Calculated properties

Task: estimate the r²SCAN result for a neutral Y vacancy in CaYPd4Al2 [P-6m2] (Y-rich).
Answer: formation energy E_f 3.82 eV

Task: estimate the r²SCAN result for a neutral barium vacancy in Ba3Al4O9 [P-1] (Wyckoff position 2i (0.3, 0.22, 0.46), Ba-rich limit).
Answer: formation energy E_f 9.38 eV

Task: estimate the r2SCAN+rVV10 result for a neutral tellurium vacancy in GeSbTe3 [R-3] (Te-rich limit).
Answer: formation energy E_f 1.03 eV

Q: What does r2SCAN+rVV10 give for a neutral oxygen vacancy in Te2SO7 [Pmn21] (2a site (0, 0.68, 0.54), O-rich conditions)?
A: The formation energy E_f is 2.71 eV.